{"formula": "clean AlAs(001)-c(4×4)β surface", "case": "reaction H2S(g) → SH* + H* (dissociative adsorption) at the two atoms of one dimer (bare As and bare As), mid-block dimer, 1.28 nm² cell", "xc": "r²SCAN+rVV10", "outward dipole moment of the cell at the transition state relative to the unreacted surface [e Å]": 0.01, "q_Hirshfeld(reacting S) at the TS [e]": -0.15, "q_Hirshfeld(reacting H) at the TS [e]": 0.00, "surface-normal dipole change per cell (outward positive), from the surface before the step to the adsorbed products [e Å]": 0.16}
{"formula": "the reaction AlCl2* → AlCl* + Cl* on Al-terminated NiAl(100)", "xc": "RPBE//rev-vdW-DF2", "barrier height from the adsorbed reactant to the transition state [eV]": 0.12}
{"formula": "an O vacancy with added 2 F near the interface of SiO2 on the polar faces of 4H-SiC", "case": "3.1 Å into the amorphous SiO2 from interface 1, the Si face, (0001), of 4H-SiC against SiO2", "xc": "DFT (r2SCAN)", "remark": "one site in one model; its depth differs with its charge; not checked against measurements", "defect passivation energy (products minus reactants) for a molecular F2 reservoir, with EF midway between the VBM and CBM of 4H-SiC [eV]": -9.91, "passivation reaction energy (negative if exothermic) from 2 HF, releasing H2 (Fermi level at mid-gap of 4H-SiC) [eV]": -4.28}
{"formula": "Ge-I", "case": "Tc at a substitutional site (TcGe), net spin moment: 1 μB for charge 0, 0 μB for charge -1", "xc": "DD-r²SCAN", "configuration-coordinate difference ΔQ between the q = 0 and q = -1 equilibrium geometries [amu^½ Å]": 1.03, "largest atomic displacement between the 0 and -1 charge states [Å]": 0.04}